Simulation summary

1. Si (Fd-3m), interstitial H at the 90° Shockley partial, Burgers vector 1/6⟨112⟩, line along ⟨110⟩, glide plane (111), core structure: glide set, with the double-period reconstruction, one defect per 15.4 Å of line: DFT-r2SCAN (remark: not checked against measurements) Fermi level above the bulk VBM at which the defect at the core changes between charge states +1 and 0 0.39 eV, bulk defect level (+1/-1) above E_v 0.56 eV